Calculated properties

Mg2HgZn2S5 in I-4m2, tetragonal by PBEsol → calculated direct band gap 1.471 eV
SrPbBi2 in P4/mmm, tetragonal by TM → ΔE_f -0.5 eV atom⁻¹
Hg2BeTe3 in I4/mmm, tetragonal by HSEsol → volume 25 Å3/atom
InAl2B2As5 in P1, triclinic, P1 order with 63% unlike pairs by MN15 → calculated VBM–CBM gap 2.7 eV
GeSi5 in R32 by r2SCAN → Voigt–Reuss–Hill shear modulus 66.73 GPa, isotropic Young's modulus in the Voigt–Reuss–Hill (VRH) scheme 161.6 GPa, C11 193.4 GPa, C12 50.54 GPa, C13 32.56 GPa
TiMnSb in P4/nmm, +1.12% shear strain between [001] and [100] by r2SCAN → electronic density of states near the Fermi level (within about 0.2 eV) 0.455 states/eV per atom, energy relative to the unstrained structure 0.202 meV per atom, shearing stress 0.333 GPa
Nb2PdPtGe2 in Pmc21 by r2SCAN (remark: doubtful: it includes the strain energy of another functional's geometry) → ΔE_f -0.6 eV atom⁻¹
TiVSn2S8 in P-3m1, trigonal by r²SCAN+D3(BJ) → cell length a 3.517 angstrom, unit cell dimension c 23.22 angstrom, mass density 3.957 g/cc, average nearest-neighbor distance 2.481 angstrom
Zr3S2Se2Te2 in P3m1, trigonal, P3m1 order with 18% unlike pairs by rev-vdW-DF2 → volume 27 Å3/atom
SbTaO4 in Cmc21, orthorhombic by r2SCAN (remark: doubtful) → directional harmonic mean hole mass ⟨1/m_h*⟩⁻¹ 1.703 m_e
lutetium bromide in P63/m, hexagonal by HSE06 → calculated direct band gap 4.473 eV
HfZrTaS6 in R3, rhombohedral, on the lattice of HfZrTaSe6 by r²SCAN+D3(BJ) → electronic density of states near the Fermi level (within about 0.2 eV) 0.529 states/eV per atom